| Formula | Method | Mo-C bond length in the transition state (breaking bond) [Å] | Transition-state imaginary-mode wavenumber with immobile slab atoms, sign dropped [cm-1] | Total net Bader charge of the adsorbed species in the TS geometry [e] | ZPE(TS) − ZPE(reactant state) [eV] |
|---|---|---|---|---|---|
| reaction Mo(cyclo[CCHCHCHCH])(Cp)* → Mo(Cp)* + cyclo[CCHCHCHCH]* on Si-terminated Mo5Si3(110) | rev-vdW-DF2 | 3.04 | 147 | -0.35 | -0.05 |